With MACE-MPA-0 (machine-learned potential), we obtain for Ga4CuRh3 [I4/mmm] (remark: doubtful: it relaxed to a cell whose proportions differ from the given one's by over 8%) a C44 of 52.22 GPa, a VRH Poisson's ratio of 0.401, a longitudinal acoustic velocity (polycrystalline average) of 4.555 km s⁻¹, a polycrystalline transverse sound velocity of 1.854 km s⁻¹ and a ΘD (elastic) of 259.7 K.